crystal & case & method & remark & ΔE$_{seg}$ for the lowest-energy segregation site, bulk RhAl substitutional reference (negative = attractive) [eV] \\
\hline
RhAl (CsCl prototype), Σ3 (112)[1$\bar{1}$0] symmetric tilt grain boundary, Cl on Rh site & Γ = 1/0.87 atoms/nm² & r²SCAN & not checked against measurements & -1.69 \\